DFT results

compound  symmetry  case  method  remark  result
Si(CH3)(OH)* → CH3* + SiOH* on Mo(110)  -  -  optB88-vdW//rev-vdW-DF2  the same calculation in rev-vdW-DF2 missed its lab check  activation barrier from the adsorbed reactant 0.63 eV
single gas-phase pair of neutral Kr and Hf atoms  -  lowest electronic state found, relative to the separate atoms  scalar-relativistic LDA  not checked against measurements; lacks spin-orbit coupling, which matters here  interaction energy (3 Å apart) -0.063 eV; interaction energy (3.25 Å apart) -0.077 eV; interaction energy (3.5 Å apart) -0.076 eV
bare W(110)  -  F atom (bonded to C; one of 5 alike) of intact adsorbed hexafluoroacetylacetone (enol), coverage 0.88 per nm²  r2SCAN on r2SCAN+rVV10 geometries  -  Bader charge of F (ground state) -0.68 e; Bader charge of F (with the core hole, counting its charge) 0.04 e; adsorbate's gain of Bader electrons with the core hole (which overstates the charge transfer) 0.46; range of the initial-state F 1s shifts over the like atoms (highest less lowest) 0.71 eV
aqueous conversion of [Ti(C6H5O)(OH)3(H2O)] (trigonal bipyramidal, singlet, ligand bound by 1 phenolic O) to [Ti(C6H5O)(OH)3(H2O)2] (octahedral, singlet, ligand bound by 1 phenolic O)  -  balanced by liquid water; ligand, in any protonation state: phenolate  ωB97M-V/SMD//B3LYP-D4 with 12 explicit outer waters and a learned potential's vibrations  not checked against measurements; unsure by about 10 kJ/mol  standard Gibbs energy change at 25 °C 27.0 kJ/mol
the reaction Ta(N(CH3)2)2(NH)* → Ta(N(CH3)2)2N* + H* on N-terminated ε-TaN(10-11)  -  -  harmonic transition-state theory on RPBE//rev-vdW-DF2  -  log10 of the forward rate constant in s⁻¹ (200 °C) 4.2; log10 of the forward rate constant in s⁻¹ (300 °C) 5.8; log10 of the forward rate constant in s⁻¹ (400 °C) 6.8; log10 of the backward rate constant in s⁻¹ (300 °C, per site at unit coverages) -1.6
Er-doped tetragonal (P42/nmc) ZrO2 with Er on 6.25% of cation sites and compensating vacancies on 1.56% of O sites  -  stress-free, one quasi-random Zr30Er2O63 cell  PBEsol  not checked against measurements  shortest edge of the pseudocubic cell 5.083 Å; middle edge of the pseudocubic cell 5.089 Å; longest edge of the pseudocubic cell 5.159 Å
InAs  -  Fe interstitial, in the growth that favours it most, with chemical potentials relative to the elements of 0 eV for Fe  r2SCAN+rVV10 with HSE06 band edges  a lower state may be missing; not checked against measurements  formation energy with Fermi level at valence band top (charge +3) 1.49 eV; formation energy with Fermi level at valence band top (charge +2) 1.12 eV; formation energy with Fermi level at valence band top (charge +1) 1.53 eV; formation energy with Fermi level in mid gap 1.54 eV
tetragonal Ti2N  P4_2/mnm  Ni diffusion by exchange with a vacancy, on Ti's site, paired with a vacancy of Ti  optB86b-vdW on r2SCAN geometries  the same calculation in r2SCAN missed its lab check  activation energy of diffusion at a fixed vacancy concentration 1.74 eV
Zr(NMe2)4 adsorbed on hydroxylated wurtzite ZnO(10-10), with 3.0 terminal OH, 3.0 bridging OH and 3.0 H2O per nm²  -  coverage 0.75 per nm², intact  HSE06-D3//r2SCAN+rVV10  not checked against measurements; the gap nearly closes, so it's sensitive to the cell and method; at best metastable, as a reacted form is lower in r2SCAN+rVV10; a bond of the surface opens  adsorption energy (negative if bound) -1.35 eV
surface reaction AlClI3_ads → AlI3_ads + Cl_ads on IrAl(110), Al/Ir termination  -  -  RPBE//rev-vdW-DF2  a bond is so stretched that an adsorbate may be little more than its pieces; the path may rise further; the barrier may be far too high, as the path may not begin at the reactant's lowest pose; only an estimate, as no saddle converged  activation barrier from the adsorbed reactant 1.25 eV
epitaxial Fe strained to the in-plane lattice of Co(0001)  -  -  PBEsol  the same calculation in r2SCAN+rVV10 missed its lab check on wetting  energy per atom to add monolayer 3 from the unstrained bulk metal 0.16 eV
amorphous MoO3 with 4.1 OH per nm² (a model of molybdenum's native oxide)  -  reaction MoCl5 → MoCl4* + Cl*, 1.46 nm² cell, gas at 10 Pa  transition-state theory on HSE06-D3(BJ)//r2SCAN+rVV10  r2SCAN+rVV10 missed its lab check on sticking probabilities; an upper limit; from a constrained structure, not a true saddle; one patch of a glass that a learned potential made; with estimated vibrations  log10 of the rate constant of the reaction from the adsorbed state in s⁻¹ (250 °C) 7.3
cubic RuSi  Pm-3m  in tension along [100], other stresses relaxed  r2SCAN  past the first instability in r2SCAN  true tensile stress (at 8.8% tensile strain) 28.6 GPa; true tensile stress (at 10% tensile strain) 29.8 GPa; true tensile stress (at 10.9% tensile strain) 29.8 GPa; true tensile stress (at 12.5% tensile strain) 29.3 GPa; true tensile stress (at 15% tensile strain) 27.9 GPa
reaction Zr(N(CH3)2)2(Cp)* → Zr(N(CH3)2)2* + (Cp)* on Si-terminated ZrSi2(021) (axes c < a < b)  -  -  rev-vdW-DF2  the saddle has no imaginary mode on a rigid slab; the barrier may be far too high, as the path may not begin at the reactant's lowest pose; DFT didn't follow the whole path  Zr-C distance in the transition state (breaking bond) 3.22 Å; net Bader charge on the adsorbate in the transition state -0.43 e; zero-point correction to the forward barrier -0.09 eV
gaseous Rh(EtCp)(CO)⁻  -  doublet, anion of: carbonyl(ethylcyclopentadienyl)rhodium  ωB97X-D3(BJ)  -  shortest Rh-C distance (center to ligand) 1.803 Å; longest Rh-C distance (center to ligand) 2.372 Å; C-Rh-EtCp angle 151 degrees
oxidative addition reaction W(CO)5 + NH3 → WH(NH2)(CO)5 in the gas phase  -  -  PBE0-D3(BJ)//ωB97X-D3(BJ)  the same calculation in ωB97M-V missed its lab check on activation energies  activation enthalpy at 298 K (from separated reactants, singlet path) 83.6 kJ/mol
amorphous TiO2 with 4.1 OH per nm²  -  reaction O-[C4H12NSi]* + Ru(EtCp)2 → O-Ru(EtCp)* + [C4H12NSi]EtCp* (Ru(EtCp)2 = bis(ethylcyclopentadienyl)ruthenium) at a full inhibitor layer of bis(dimethylamino)dimethylsilane (bound by SiMe2(NMe2)2 + H* → SiC4H12N* + C2H7N; 2.0 per nm²), 1.46 nm² cell, gas at 10 Pa  transition-state theory on optB88-vdW//r2SCAN+rVV10  not checked against measurements; one patch of a glass that a learned potential made; the product can fall back, so it assumes a further step that takes 1 s; with estimated vibrations  log10 of the net rate per site in s⁻¹, ignoring competing reactions (150 °C) -30.4; log10 of the net rate per site in s⁻¹, ignoring competing reactions (250 °C) -27.4; log10 of the net rate per site in s⁻¹, ignoring competing reactions (350 °C) -25.4
gas-phase dissociative ionization e⁻ + As(tBu)Cl2 → AsCl2⁺ + tBu + 2 e⁻  -  -  CCSD(T)//ωB97X-D3(BJ)  not checked against measurements  thermochemical threshold energy at 0 K 11.17 eV
P at the (21-31) twin GB in Ru (hcp)  -  interstitial, 1.07 solute atoms per nm²  r2SCAN + Landauer transport  this method missed its lab check on pure metals' clean boundaries; may not be converged  specific resistance added to the clean boundary's 0.002 fΩ m²; specific resistance 0.769 fΩ m²; mean electron reflection probability 53.9 %; Landauer conductance per area 0.7004 ×10¹⁵ S/m²
the gas-phase dissociative ionization e⁻ + GaH3(PMe3) → GaH3⁺ (as loosely held pieces) + PMe3 + 2 e⁻  -  -  B2GP-PLYP-D3(BJ)//ωB97X-D3(BJ)  not checked against measurements  thermochemical threshold energy at 0 K 11.20 eV
Al–Cl scission step Al(CH3CH(CH2)CH3)Cl(a) → Al(CH3CH(CH2)CH3)(a) + Cl(a) on the γ-TiAl(110) slab with Al termination  -  -  optB88-vdW//rev-vdW-DF2  the same calculation in rev-vdW-DF2 missed its lab check  activation barrier from the adsorbed reactant 0.15 eV
Cu (100), bare  -  reaction HfCl4 → HfCl3* + Cl*, 1.01 nm² cell  optB88-vdW//r2SCAN+rVV10  not checked against measurements  reaction energy (from the separated reactants to the adsorbed products) -0.94 eV
(110) face of CsCl-type RuAl with an isolated Cl adatom in each surface cell  -  101 Å² surface cell  r2SCAN + Boltzmann transport  this method missed its lab check on pure metals  diffuseness 1 - p of electron scattering (share of drift momentum lost, 0 if specular) 0.520; added resistivity times thickness per surface of a thick film (averaged over current directions) 5.67 μΩ cm nm; added resistivity times thickness per surface of a thick film (current along [001]) 1.70 μΩ cm nm; added resistivity times thickness per surface of a thick film (current along [1-10]) 9.64 μΩ cm nm; diffuse-scattering cross-section per defect 11.0 Å²; rise in resistivity times thickness over the clean surface's, scaled to one defect per nm² 1.20 μΩ cm nm
rearranged form of bare monoclinic HfO2(001), after replacing 8.5 O per nm² by S  -  reaction O(surface) + 1/2 S2(g) → S(surface) + 1/2 O2(g), 1.05 nm² cell  rev-vdW-DF2//r2SCAN+rVV10  not checked against measurements; a rebuilt layer, which a real surface needn't reach  mean reaction energy (from zero up to this coverage) 1.90 eV